| crystal | symmetry | theory | remark | formation energy [eV atom⁻¹] |
|---|---|---|---|---|
| CsCu2Br3 | Cmcm | WC | doubtful: it relaxed to a cell whose proportions differ from the given one's by over 8% | -0.9 |
| Sn7Co2Sm3 | Cmmm | PBE | - | -0.5 |